TiTa2 in P6_3/mmc by PBEsol (remark: doubtful: the cell and its end members may not have kept one structure) => ΔE_mix vs. P6/mmm Ti and P6/mmm Ta 0.462 meV atom⁻¹